DFT results

| Crystal | Space group | Functional | Total magnetic moment per atom [Bohr magnetons per atom] |
|---|---|---|---|
| CsCoPO4 | P21/c | r2SCAN+U | 0.1 |
| Ga2WTi8 | C2/m, monoclinic | r²SCAN | 0.0 |
| NbFeNaSe3 | P21/m, monoclinic | r²SCAN | 0.0 |
| CoSi | Pnma, orthorhombic | r²SCAN | 0.0 |
| RhCoKF6 | P312, trigonal | r2SCAN+U | 0.3 |
| TaGdC2 | R-3m, rhombohedral | r²SCAN | 0.0 |
| CuY2Ge4O12 | P-1, triclinic | r2SCAN+U | 0.1 |
| USc3K3Se8 | R-3m, rhombohedral | r2SCAN+rVV10 | 0.1 |
| ReSrRa2O6 | R-3, rhombohedral | r²SCAN | 0.1 |
| NiMnP2O8 | P21/m, monoclinic | r2SCAN+U | 0.0 |
| Ti4Pd3Al2 | C2/m | r²SCAN | 0.0 |
| YbOSe | P4/nmm, tetragonal | r²SCAN | 0.2 |
| CoLa2O5 | P1, triclinic | r2SCAN+U | 0.0 |
| AuVNb2N | P4/mmm, tetragonal | r²SCAN | 0.0 |
| Cu3NbP4O16 | Pm, monoclinic | r²SCAN | 0.0 |
| IrFe3P2 | Pmc21, orthorhombic | r²SCAN | 0.0 |